First-principles data

Calculations on La4SiSeS2 (P2/m) with r2SCAN+rVV10 yield a mean Bader charge on lanthanum atoms of 1.59 e, a mean Bader charge on silicon atoms of -1.90 e, a mean Bader charge on selenium atoms of -1.44 e and a mean Bader charge on sulfur atoms of -1.50 e.
With r2SCAN+U, we obtain for AmMn2LaO6 (Pmc2_1) a mean Bader charge on lanthanum atoms of 2.15 e, a mean Bader charge on manganese atoms of 1.79 e, a mean Bader charge on americium atoms of 2.10 e and a mean Bader charge on oxygen atoms of -1.31 e.
With r2SCAN+rVV10, we obtain for Cs2Li2CeS4 (C2/m) a mean Bader charge on cesium atoms of 0.79 e, a mean Bader charge on lithium atoms of 0.87 e, a mean Bader charge on cerium atoms of 1.96 e and a mean Bader charge on sulfur atoms of -1.32 e.
Calculations on Ni3La4Sb8 (P-4m2) with r2SCAN+rVV10 yield a mean Bader charge on lanthanum atoms of 1.51 e, a mean Bader charge on nickel atoms of -0.37 e and a mean Bader charge on antimony atoms of -0.62 e.
With r2SCAN+rVV10, we obtain for C6H3ClN2O5 (P2_1) a mean Bader charge on carbon atoms of 0.28 e, a mean Bader charge on hydrogen atoms of 0.33 e, a mean Bader charge on oxygen atoms of -0.63 e, a mean Bader charge on nitrogen atoms of 0.34 e and a mean Bader charge on chlorine atoms of -0.20 e.
Calculations on Ta5W (Cmmm) with r2SCAN meta-GGA yield a mean Bader charge on tantalum atoms of 0.18 e and a mean Bader charge on tungsten atoms of -0.88 e.
Calculations on SrCo4Ge6 (I-42m) with r2SCAN meta-GGA yield a mean Bader charge on strontium atoms of 1.30 e, a mean Bader charge on cobalt atoms of -0.27 e and a mean Bader charge on germanium atoms of -0.04 e.
With r2SCAN meta-GGA, we obtain for scheelite-type ReKO4 a mean Bader charge on potassium atoms of 0.90 e, a mean Bader charge on rhenium atoms of 2.95 e and a mean Bader charge on oxygen atoms of -0.96 e.
Calculations on Fr4RbHg3F12 (Im-3m) with r2SCAN meta-GGA yield a mean Bader charge on francium atoms of 0.94 e, a mean Bader charge on rubidium atoms of 0.90 e, a mean Bader charge on mercury atoms of 1.38 e and a mean Bader charge on fluorine atoms of -0.74 e.
With r2SCAN meta-GGA, we obtain for Mn6TiSi6 (P6/mmm) a mean Bader charge on titanium atoms of 1.46 e, a mean Bader charge on manganese atoms of 0.13 e and a mean Bader charge on silicon atoms of -0.38 e.
With r2SCAN meta-GGA, we obtain for Zr2NbGa (P4/mmm) a mean Bader charge on zirconium atoms of 0.91 e, a mean Bader charge on niobium atoms of -0.63 e and a mean Bader charge on gallium atoms of -1.20 e.
With r2SCAN meta-GGA, we obtain for MgSc6Te2 (P-62m) a mean Bader charge on scandium atoms of 0.94 e, a mean Bader charge on magnesium atoms of -1.78 e and a mean Bader charge on tellurium atoms of -1.92 e.